Simulation summary

| Compound | Case | Theory | Remark | Result |
|---|---|---|---|---|
| Cu (111), bare | reaction HfCl4 → HfCl3* + Cl* at a full inhibitor layer of CF3C2H4SH (bound by CF3C2H4SH → C3H4SF3* + ½ H2; 6.1 per nm²), slab cell with a surface area of 1.48 nm² | r²SCAN+rVV10 | not checked against measurements; a higher saddle may lie on the way; a surface atom is drawn up, over an unknown barrier; an unconfirmed saddle | transition-state energy referenced to the reactants at infinite separation 2.81 eV; activation barrier relative to the adsorbed state 3.15 eV; inhibitor-induced shift in transition-state energy (inhibited minus uninhibited surface, each at its best site) 3.92 eV |
| Ru (0001), bare | reaction HfCp(NMe2)3 → Hf(C5H5)(NMe2)2* + NMe2* (HfCp(NMe2)3 = (cyclopentadienyl)tris(dimethylamido)hafnium) at a full inhibitor layer of 1-octanethiol (bound by OctSH → C8H17S* + ½ H2; 5.7 per nm²), slab cell with a surface area of 1.57 nm² | r²SCAN+rVV10 | not checked against measurements; a structure isn't fully relaxed; a surface atom is drawn up, over an unknown barrier; from a constrained structure, not a true saddle; the inhibitors move aside, over an unknown barrier | transition-state energy referenced to the reactants at infinite separation 7.88 eV; activation barrier relative to the adsorbed state 8.41 eV; inhibitor-induced shift in transition-state energy (inhibited minus uninhibited surface, each at its best site) 10.37 eV |
| a-SiO2 (4.1 OH/nm²) | bis(1-dimethylamino-2-propoxo)copper adsorbed on a full inhibitor layer of (dimethylamino)trimethylsilane (bound by SiMe3(NMe2) + H* → SiC3H9* + C2H7N; 2.8 per nm²), less one molecule per cell,, 1.45 nm² slab cell, gas phase at 10 Pa | transition-state theory on rev-vdW-DF2//r²SCAN+rVV10 | not checked against measurements; one patch of a glass that a learned potential made; the slab has a lower form; with estimated vibrations | log10 of the equilibrium fractional coverage by the intact molecule at 250 °C, ignoring reactions -6.7 |
| pristine TiC(100) | reaction HfCp(NMe2)3 → C11H22HfN3* + H* (by C-H scission; HfCp(NMe2)3 = (cyclopentadienyl)tris(dimethylamido)hafnium), 1.21 nm² slab cell, gas phase at 10 Pa | transition-state theory on r²SCAN+rVV10 | this method missed its lab check on sticking probabilities; with estimated vibrations | log10(ν / s⁻¹) of the reaction out of the adsorbed state at 250 °C 12.8; log10 of the surface reaction rate constant relative to the adsorbed state, k in s⁻¹, T = 250 °C 2.0 |
| NiSi(010) without adsorbates, in the Pnma convention that takes b as the shortest axis | reaction MoO2Cl2 → MoOCl2* + O* at a full inhibitor layer of aniline (bound by aniline → C6H6N* + H*; 2.7 per nm²), slab cell with a surface area of 1.13 nm² | r²SCAN+rVV10 | not checked against measurements; the slab has a lower form | transition-state energy referenced to the reactants at infinite separation -1.84 eV; activation barrier relative to the adsorbed state 1.26 eV; inhibitor-induced shift in transition-state energy (inhibited minus uninhibited surface, each at its best site) 0.61 eV; reaction energy from the separated reactants to the adsorbed products -2.17 eV |
| pristine TiN(100) | reaction [C5H4N]* + Mo(CO)6 → [C5H4N]Mo(CO)5* + CO at a full inhibitor layer of pyridine (bound by pyridine → C5H4N* + ½ H2; 4.5 per nm²), 1.78 nm² slab cell, gas phase at 10 Pa | transition-state theory on optB88-vdW//r²SCAN+rVV10 | not checked against measurements; from a constrained structure, not a true saddle; its electronic state is in doubt; the final products' energy is unknown; with estimated vibrations | log10(r_net / s⁻¹) per site at 150 °C, competing reactions neglected -61.7; log10(r_net / s⁻¹) per site at 250 °C, competing reactions neglected -50.3; log10(r_net / s⁻¹) per site at 350 °C, competing reactions neglected -42.5 |
| hydroxylated monoclinic HfO2(-111) slab with a terminal OH density of 2.3 nm⁻² and a bridging OH density of 2.3 nm⁻² | reaction RuCp2 → Ru(C5H5)* + C5H5* (RuCp2 = bis(cyclopentadienyl)ruthenium), 1.31 nm² slab cell, gas phase at 10 Pa | transition-state theory on rev-vdW-DF2//r²SCAN+rVV10 | this method missed its lab check on sticking probabilities; the adsorbed and transition states count from slightly different forms of the surface; the product can fall back, so it assumes a further step that takes 1 s; with estimated vibrations | log10(r_net / s⁻¹) per site at 150 °C, competing reactions neglected -24.7; log10(r_net / s⁻¹) per site at 250 °C, competing reactions neglected -22.5; log10(r_net / s⁻¹) per site at 350 °C, competing reactions neglected -20.9; log10(r_net / s⁻¹) per site at 450 °C, competing reactions neglected -19.8 |
| a-MoO3 with 4.1 OH/nm² (Mo native oxide model) | reaction O-H* + MoO2Cl2 → O-MoO2Cl* + HCl at a full inhibitor layer of ethanol (bound by EtOH + OH* → C2H5O* + H2O; 3.4 per nm²), less one molecule per cell,, 1.46 nm² slab cell, gas phase at 10 Pa | transition-state theory on optB88-vdW//r²SCAN+rVV10 | not checked against measurements; a structure isn't fully relaxed; from a constrained structure, not a true saddle; one patch of a glass that a learned potential made; with estimated vibrations | log10(r_net / s⁻¹) per site at 250 °C, competing reactions neglected 1.2; log10(r_net / s⁻¹) per site at 400 °C, competing reactions neglected 0.7; log10(r_net / s⁻¹) per site at 550 °C, competing reactions neglected 0.4 |
| W (110), bare | ZrCl4 adsorbed on a full inhibitor layer of aniline (bound by aniline → C6H6N* + ½ H2; 2.7 per nm²), less one molecule per cell,, slab cell with a surface area of 1.48 nm² | transition-state theory on rev-vdW-DF2//r²SCAN+rVV10 | not checked against measurements; with estimated vibrations | Ea(molecular desorption, 250 °C) in the Arrhenius rate law 2.57 eV; log10[k_des,mol (s⁻¹)] at 150 °C -13.0; log10[k_des,mol (s⁻¹)] at 250 °C -7.1; log10[k_des,mol (s⁻¹)] at 350 °C -3.1 |
| 2×1 reconstruction of Si(100) with one NH2 and one H coadsorbed on each dimer and NH2 at the same end of every dimer in a row | reaction N-H* + Hf(NMe2)4 → N-Hf(NMe2)3* + HNMe2 (Hf(NMe2)4 = tetrakis(dimethylamido)hafnium) at a full inhibitor layer of butanethiol (bound by BuSH + NH2* → C4H9S* + NH3; 3.4 per nm²), less one molecule per cell,, 1.18 nm² slab cell, gas phase at 10 Pa | transition-state theory on r²SCAN+rVV10 | not checked against measurements; an unconfirmed saddle; with estimated vibrations | Arrhenius activation energy of the surface reaction starting from the adsorbed state at 250 °C 0.77 eV; log10(ν / s⁻¹) of the reaction out of the adsorbed state at 250 °C 8.6; log10 of the surface reaction rate constant relative to the adsorbed state, k in s⁻¹, T = 250 °C 1.2; log10 of the reverse rate constant in s⁻¹ at 250 °C 9.2; log10 of the reaction probability at 250 °C -10.8 |
| amorphous Si3N4, surface groups: 4.3 NH2/nm² + 4.3 NH/nm² | reaction [C8H17O3P]H* + HfCl4 → [C8H17O3P]HfCl3* + HCl at a full inhibitor layer of octylphosphonic acid (bound by OctPO3H2 + NH2* → PC8H18O3* + NH3; 4.3 per nm²), slab cell with a surface area of 1.16 nm² | ωB97M-V//r²SCAN+rVV10 | not checked against measurements; from a constrained structure, not a true saddle; its edge-sharing tetrahedra may be unusually reactive; one patch of a glass that a learned potential made; the slab has a lower form; the top may be a constrained point on the way into the layer | transition-state energy referenced to the reactants at infinite separation 0.71 eV |
| disordered RuO2 layer on Ru(0001), with 3.8 OH per nm² (a model of ruthenium's native oxide), carrying the product of O-H* + MoOF4 → O-MoOF3* + HF | reaction MoOF3* + H2 → MoHF3(OH)*, slab cell with a surface area of 1.57 nm² | r²SCAN+rVV10 | not checked against measurements; one patch of a glass that a learned potential made | activation barrier relative to the adsorbed state 1.94 eV; transition-state energy referenced to the reactants at infinite separation 1.82 eV; reaction energy from the separated reactants to the adsorbed products 0.98 eV |
| bare Ir(111) | reaction C4H9S* → C4H8 + SH* at a full inhibitor layer of butanethiol (bound by BuSH → C4H9S* + ½ H2; 5.7 per nm²), 1.59 nm² cell | r²SCAN+rVV10 | this method missed its lab check on layers' densities and losses | E_rxn, adsorbed final state 0.92 eV; energy change of reaction, with the gaseous product released from the surface 1.39 eV; desorption energy E_des of the gas-phase product 0.47 eV |
| hydroxylated monoclinic ZrO2 (-111) surface with a bridging OH density of 4.5 nm⁻² | reaction Ru(tmm)(CO)3 → Ru(tmm)(CO)2* + CO (Ru(tmm)(CO)3 = tricarbonyl(trimethylenemethane)ruthenium) at a full inhibitor layer of ethanol (bound by EtOH + OH* → C2H5O* + H2O; 4.5 per nm²), less one molecule per cell,, slab cell with a surface area of 1.33 nm² | r²SCAN+rVV10 | not checked against measurements; a spectator ligand has slipped on or left its metal | energy of the separated products relative to the separated reactants 1.56 eV |
| bare β-Mo2N(001) | HfCl4 adsorbed, 1.44 nm² slab cell, gas phase at 10 Pa | transition-state theory on r²SCAN+rVV10 | not checked against measurements; r2SCAN+rVV10's magnetism here may be an artefact; the slab has a lower form | log10 of the equilibrium fractional coverage by the intact molecule at 250 °C, ignoring reactions 0.0 |
| amorphous Ta2O5 with 4.7 OH per nm² | reaction [C2H3O2]H* + Ru(EtCp)2 → [C2H3O2]Ru(EtCp)* + EtCpH (Ru(EtCp)2 = bis(ethylcyclopentadienyl)ruthenium) at a full inhibitor layer of acetic acid (bound by AcOH + OH* → C2H3O2* + H2O; 3.9 per nm²), 1.27 nm² cell, gas at 10 Pa | transition-state theory on rev-vdW-DF2//r²SCAN+rVV10 | not checked against measurements; one patch of a glass that a learned potential made; the reference layer relaxed to a lower form; the slab has a lower form; with estimated vibrations | log10(r_net / s⁻¹) per site at 150 °C, competing reactions neglected -11.7 |
| bare CoSi2(111) slab with a Si-Co-Si top trilayer | reaction [C6H5N]H* + MoO2Cl2 → [C6H5N]MoOCl2(OH)* at a full inhibitor layer of aniline (bound by aniline → C6H6N* + H*; 3.6 per nm²), slab cell with a surface area of 1.10 nm² | r²SCAN+rVV10 | an unconfirmed saddle | atoms-in-molecules (AIM) charge of the reacting N atom at the transition state -1.60 e; atoms-in-molecules (AIM) charge of the reacting H atom at the transition state 0.53 e; atoms-in-molecules (AIM) charge of the reacting Mo atom at the transition state 1.96 e; atoms-in-molecules (AIM) charge of the reacting O atom at the transition state -1.43 e |